DFT results

(111)-oriented AuIn2 surface (space group No. 225), 11.6 Å film by PET-MAD-S 1.6 (machine-learned potential) → surface formation energy 0.62 J/m²
Ga3AsP2 (space group Cmc21), (100) surface, 5.8 Å film by DFT (PBEsol) → surface formation energy 0.80 J/m²
(100)-oriented delta-Ni3Sb surface, 8.6 Å film by LDA (VWN) (remark: doubtful: it includes the strain energy of another functional's geometry) → surface formation energy 1.66 J/m²
(11-20)-oriented In2SbBi surface (space group No. 160), 9.5 Å film by PBE+rVV10L (remark: doubtful: it includes the strain energy of another functional's geometry) → surface formation energy 0.39 J/m²
(110)-oriented ordered CdS0.5Se0.5 surface (space group No. 123), 8.3 Å film by DFT (r2SCAN) → surface formation energy 0.37 J/m²
(010)-oriented ordered Ga0.25Al0.75P0.25Sb0.75 surface (space group No. 8), 10.6 Å film by DFT (r2SCAN) (remark: doubtful: it includes the strain energy of another functional's geometry) → surface formation energy 0.63 J/m²
(110)-oriented B2 PdCu surface (space group No. 221), 12.8 Å film by DFT (PBE) → surface formation energy 1.39 J/m²
TiGeO4 (space group Cmmm), (100) surface, 9.6 Å film by DFT (PBE) (remark: doubtful: it includes the strain energy of another functional's geometry) → surface formation energy 0.62 J/m²
(110)-oriented MoB4 surface (space group No. 71), 10.2 Å film by PET-OMat-S (machine-learned potential) → surface formation energy 1.86 J/m²
(110)-oriented β1-NiZn surface, 5.8 Å film by WC (remark: doubtful: it includes the strain energy of another functional's geometry) → surface formation energy 1.88 J/m²
tetragonal scheelite BiVO4 (space group I41/a), (001) surface, 11.6 Å film by DFT (r2SCAN) → surface formation energy 0.46 J/m²
(110)-oriented PdNiGaAl surface (space group No. 99), 8.3 Å film by DFT (PBE) (remark: doubtful: it includes the strain energy of another functional's geometry) → surface formation energy 1.16 J/m²
(001)-oriented SnS2 surface (space group No. 227), 7.8 Å film by PET-MAD-S 1.6 (machine-learned potential) → surface formation energy 0.41 J/m²
(001)-oriented rocksalt HfC surface, 13.9 Å film by PET-OMat-S (machine-learned potential) → surface formation energy 1.72 J/m² [experiment: HfC (phase not stated): mean surface energy = 2.13 J/m² (1723 K, multiphase equilibrium)]
(001)-oriented Ruddlesden-Popper Ba2SnO4 surface, 19.8 Å film by RPBE (remark: doubtful: it includes the strain energy of another functional's geometry) → surface formation energy 0.39 J/m²
ScSn3 (space group P63/mmc), (0001) surface, 5.6 Å film by DFT (LDA) (remark: doubtful: it includes the strain energy of another functional's geometry) → surface formation energy 0.54 J/m²
CrN (space group P-6m2), (11-20) surface, 5.4 Å film by SevenNet-0 (machine-learned potential) → surface formation energy 1.63 J/m²
(001)-oriented Nb4AlTe8 surface (space group No. 216), 16.9 Å film by RPBE (remark: doubtful: it includes the strain energy of another functional's geometry) → surface formation energy 0.12 J/m²
(010)-oriented CoNiGeSi surface (space group No. 11), 6.5 Å film by DFT (PBE) (remark: doubtful: it includes the strain energy of another functional's geometry) → surface formation energy 1.97 J/m²
AlTaO4 (space group C2/m), (001) surface, 12.3 Å film by DFT (PBEsol) → surface formation energy 0.90 J/m²
(100)-oriented NiPb3P4 surface (space group No. 121), 14.8 Å film by DFT (PBE) → surface formation energy 0.23 J/m²
(100)-oriented Ni2AlAs surface (space group No. 31), 7.0 Å film by PET-OMat-S (machine-learned potential) → surface formation energy 1.39 J/m²
(001)-oriented B20 OsSi surface, 9.5 Å film by DFT (r2SCAN) (remark: doubtful: it includes the strain energy of another functional's geometry) → surface formation energy 2.92 J/m²
(010)-oriented FeNiB2 surface (space group No. 31), 15.3 Å film by SevenNet-0 (machine-learned potential) → surface formation energy 1.57 J/m²